Computed values

Q: What does LDA give for a sheet of Ge2PbC3 [P3m1] (1 layer) (remark: doubtful: it includes the strain energy of another functional's geometry)?
A: The formation energy is 0.95 eV/atom.